Formula  Space group  Method  Remark  Result
Sr4CaAg intermetallic  C2/c, No. 15  r²SCAN  -  average QTAIM charge of Sr 0.82 e; average QTAIM charge of Ca -1.40 e; average QTAIM charge of Ag -1.87 e
Zr5Si (zirconium silicide)  Cmmm, No. 65  r²SCAN  -  average QTAIM charge of Zr 0.37 e; average QTAIM charge of Si -1.84 e
Sr2ZnSb2 (strontium zinc antimonide)  Ibam, No. 72  r²SCAN+rVV10  -  effective mass of holes in the b direction 0.36 m0; hole effective mass along a 0.52 m0; hole effective mass along [001] 0.60 m0
TiPo  P63/mmc, No. 194  r²SCAN  -  ⟨V_Bader⟩(Ti) 14.2 Å³; ⟨V_Bader⟩(Po) 38.2 Å³
C4H12F2Ga2N2O8P2  P-1, No. 2  r²SCAN+rVV10  -  N–H nearest-neighbor distance 1.03 angstrom; H–C nearest-neighbor distance 1.09 angstrom; P–O nearest-neighbor distance 1.52 angstrom; Ga–F nearest-neighbor distance 1.81 angstrom
La3NiC4 (lanthanum nickel carbide)  C2/m, No. 12  r²SCAN  -  EFG tensor eigenvalue Vzz for Ni -5.07 ×10²¹ V/m²; nickel electric field gradient (EFG) asymmetry parameter 0.33; absolute value of the nuclear quadrupole coupling constant of nickel 19.9 MHz; highest NQR transition frequency for Ni 10.1 MHz
LaMgSnBi intermetallic  Pmmm, No. 47  r²SCAN+rVV10  metallic, and in good metals electrons carry most of the heat  Pugh's ratio B/G 2.16; longitudinal acoustic velocity 3.47 km/s; transverse wave speed cT 1.86 km/s; mean acoustic wave velocity 2.08 km/s; Debye temperature θD 204 K; minimum lattice contribution to the thermal conductivity 0.43 W/mK
Na5EuTaP4 (sodium europium tantalum phosphide)  Cc, No. 9  r²SCAN  -  ⟨V_Bader⟩(Na) 10.7 Å³; ⟨V_Bader⟩(Eu) 21.6 Å³; ⟨V_Bader⟩(Ta) 16.2 Å³; ⟨V_Bader⟩(P) 44.0 Å³